Formula; Space group; Method; Result
Ca₂NiPoO₆; P2₁/c, monoclinic; r²SCAN+U; "quadrupole coupling size (Ni) 1.94 MHz; highest NQR line (Ni) 0.980 MHz; field gradient Vzz (Po) -4.23 ×10²¹ V/m²; field gradient's asymmetry (Po) 0.49"
K₂RuONI₅; Pnma, orthorhombic; r²SCAN+rVV10; "quadrupole coupling size (Ru) 42.6 MHz; highest NQR line (Ru) 12.8 MHz; field gradient Vzz (O) 8.43 ×10²¹ V/m²; field gradient's asymmetry (O) 0.08; quadrupole coupling size (O) 5.22 MHz; highest NQR line (O) 1.56 MHz"
SrAu₃Al₄; P4/mmm, tetragonal; r²SCAN; "quadrupole coupling size (Al) 3.12 MHz; highest NQR line (Al) 0.928 MHz"
Pd₄Pt₄Bi; I4/mmm, tetragonal; r²SCAN; "quadrupole coupling size (Bi) 17.0 MHz; highest NQR line (Bi) 2.83 MHz"
Cu₈Zn₂Ga; Immm, orthorhombic; r²SCAN; "quadrupole coupling size (Ga) 9.25 MHz; highest NQR line (Ga) 4.84 MHz"
Ca2Rh4InSb3; P-4m2; r²SCAN; "quadrupole coupling size (In) 134 MHz; highest NQR line (In) 22.4 MHz"
Y₂ScHfN₄; P2/m, monoclinic; r²SCAN; "quadrupole coupling size (Hf) 372 MHz; highest NQR line (Hf) 73.4 MHz"
NbCrB; Pnma, orthorhombic; r²SCAN; "quadrupole coupling size (Cr) 10.8 MHz; highest NQR line (Cr) 5.49 MHz; field gradient Vzz (B) -0.15 ×10²¹ V/m²; field gradient's asymmetry (B) 0.52; quadrupole coupling size (B) 0.143 MHz; highest NQR line (B) 0.075 MHz"